- HCOOH* dissociation to COOH* + H* on Br/Mo(321) with 6.3 Br atoms/nm², lateral cell area: 1.11 nm²: harmonic transition-state theory on r²SCAN+rVV10//rev-vdW-DF2 (remark: the same calculation in rev-vdW-DF2 missed its lab check on clean surfaces' barriers) log10 of the forward rate constant in s⁻¹ (200 °C) 8.3, log10 of the forward rate constant in s⁻¹ (300 °C) 9.1, log10 of the forward rate constant in s⁻¹ (400 °C) 9.6, log10 of the backward rate constant in s⁻¹ (300 °C, per site at unit coverages) 2.9
- the reaction Al(EtCp)(CH3)2* → Al(EtCp)(CH3)* + CH3* on Al/Ru-terminated RuAl(110): harmonic transition-state theory on RPBE//rev-vdW-DF2 (remark: an adsorbate's ring lies on the surface, and has nearly left its metal) log10 of the forward rate constant in s⁻¹ (200 °C) 13.0, log10 of the forward rate constant in s⁻¹ (300 °C) 13.1, log10 of the forward rate constant in s⁻¹ (400 °C) 13.1, log10 of the backward rate constant in s⁻¹ (300 °C, per site at unit coverages) 10.2
- reaction Ru(EtCp)(dmpd)* → Ru(dmpd)* + (EtCp)* on Ru(10-15) precovered with 5.9 O per nm², 1.69 nm² cell, dmpd: 2,4-dimethylpentadienyl: harmonic transition-state theory on RPBE//rev-vdW-DF2 (remark: the layer rearranges into a higher form than its reference, and a lower one may exist; the barrier may be far too high, as the path may not begin at the reactant's lowest pose; the search may have missed a lower arrangement of the layer; may be too fast, as any rise to the separated fragments isn't counted) log10 of the forward rate constant in s⁻¹ (200 °C) -9.4, log10 of the forward rate constant in s⁻¹ (300 °C) -5.4, log10 of the forward rate constant in s⁻¹ (400 °C) -2.5
- bond scission in (CH₃)₂NNH₂* to give N(CH₃)₂* and NH₂* on Rh(111) with a pre-existing CH₂CHCH₂ adlayer of density 3.0 nm⁻², slab area 1.01 × 10⁻¹⁴ cm² per cell: harmonic transition-state theory on rev-vdW-DF2 (remark: this method missed its lab check on clean surfaces' barriers; may be too fast, as any rise to the separated fragments isn't counted) log10 of the forward rate constant in s⁻¹ (200 °C) 9.9, log10 of the forward rate constant in s⁻¹ (300 °C) 10.6, log10 of the forward rate constant in s⁻¹ (400 °C) 11.1